Calculated properties

Formula & Symmetry & System & Method & Remark & Result \\
\hline
AlN & - & interstitial manganese & HSE06 & - & distance from the Mn atom to its nearest neighbour, N (charge +3) 1.96 Å; distance from the Mn atom to its nearest neighbour, N (charge +2) 1.99 Å; distance from the Mn atom to its nearest neighbour, N (charge +1) 2.12 Å; distance from the Mn atom to its nearest neighbour, N (charge 0) 2.05 Å; distance from the Mn atom to its nearest neighbour, N (charge -1) 2.06 Å \\
the gas-phase dissociative electron attachment e⁻ + HfCpBr → HfBr + Cp⁻ & - & - & B2GP-PLYP-D3(BJ)//ωB97X-D3(BJ) & not checked against measurements; a ground state's spin is unsure; spin-contaminated & thermochemical threshold energy at 0 K 2.96 eV \\
gaseous Ta(NtBu)(OH)2⁺ & - & singlet, cation of: (tert-butylimido)dihydroxotantalum & ωB97X-D3(BJ) & - & Hirshfeld charge on the Ta atom 1.14 e; Hirshfeld charge on the tert-butylimido ligand -0.03 e; Hirshfeld charge on each hydroxo ligand -0.06 e \\
clean β-Si3N4(0001) slab & - & surface Si atom (bonded to 3 N, and to C of the adsorbate; 0.2 Å below the adsorbate-free surface's top heavy atom; Si-N 1.62 to 1.88 Å, Si-adsorbate C 1.92 Å) beside reacted SiMe3(NMe2) (split into C4H11NSi (on N and Si), H (on N) and CH3 (on Si)), θ = 0.67 nm⁻² & PBEsol ΔSCF on r²SCAN+rVV10 geometries & its lab check passed, but had no case like this; the surface is metastable, as it has a lower form; other products may be lower & core-level Si 2p3/2 binding energy (from the vacuum level of the adsorbate-free surface, calibrated to one measured line) 106.21 eV; core-level Si 2p3/2 binding-energy shift (relative to the substrate's own line) -0.52 eV \\
intermediate in the aqueous cleavage of the Si-F bond of Si(OSiH3)3-F (a cluster model of fluorinated SiO2) by H3PO4 & - & 3 further explicit waters, etchant at 1 mol/L, associative path; at this point: adduct & ωB97M-V/SMD//B3LYP-D4 & - & Si-F Wiberg bond order (bond to the leaving group) 0.45; intrinsic atomic orbital charge on the central Si 1.90 e; intrinsic atomic orbital charge on the leaving F -0.61 e \\
isolated neutral C–Sr diatomic system & - & for the lowest-energy unrestricted determinant found & scalar-relativistic r²SCAN & - & net number of unpaired spins (1.6 Å apart) 0.00; net number of unpaired spins (1.8 Å apart) 2; net number of unpaired spins (2 Å apart) 4 \\
rutile TiO2/GeO2 (100) superlattice & - & 3/3 cation-layer stacking, stress-free & PBEsol & not checked against measurements & energy relative to 0.5 rutile TiO2 + 0.5 rutile GeO2 4.8 meV per formula unit \\
gaseous NbMe3⁻ & - & quartet, anion of: trimethylniobium & B2GP-PLYP-D3(BJ)//ωB97X-D3(BJ) & the doublet is spin-contaminated, so the true gap may differ much & electronic energy of the doublet relative to the quartet 0.35 eV \\
amorphous phase of In-Ga-Zn-O with 4:1:1 cation stoichiometry & - & O atom (neighbours In at 2.19 Å (which has 6 O), In at 2.25 Å (6 O), In at 2.32 Å (5 O), In at 2.35 Å (5 O); 2.6 Å from the defect) at an O vacancy (charge +1; the missing O was bonded to 3 In; nearest metals In at 1.8 Å, In at 2.3 Å, In at 2.7 Å, In at 3.8 Å and In at 3.9 Å) & LAK on r²SCAN geometries & a learned potential made the glass; it may ionize in a larger cell; this form is never the stable one in HSE06 & net s spin on the atom (in its PAW sphere) 0.010 electrons; net p spin on the atom (in its PAW sphere) 0.063 electrons \\
gas-phase dissociative electron attachment e⁻ + Ga(CH2SiMe3)Cl2 → GaCl2⁻ + CH2SiMe3 & - & - & ωB97M-V//ωB97X-D3(BJ) & not checked against measurements & thermochemical threshold energy at 0 K 0.18 eV \\
rutile TiO2/SnO2 (001) superlattice & - & period: 2 + 2 cation planes, stress: 0, space group: P-421m, axes: ideal rutile, a ≤ b & PBEsol & the same calculation in r2SCAN+rVV10 missed its lab check; undoped rutile TiO2 comes out much too soft & soft-mode frequency along a 85 cm-1; soft-mode frequency along b 85 cm-1; soft-mode frequency along c 339 cm-1; soft-mode share of the ionic permittivity along a 0.66; soft-mode share of the ionic permittivity along b 0.66; soft-mode share of the ionic permittivity along c 0.45 \\
Mo & Im-3m & self-supporting film (orientation (110), thickness 1.34 nm), 6-monolayer film, J ∥ [1-1-1], 300 K & PBEsol on rescaled r²SCAN geometries & not checked against measurements & ballistic conductance per width 24.5 G₀/nm; ballistic conductance per cross-sectional area 1.43 ×10¹⁵ S/m²; ratio to the bulk's ballistic conductance per area 1.11; ratio to the bulk's conductivity (at the same constant relaxation time) 0.910 \\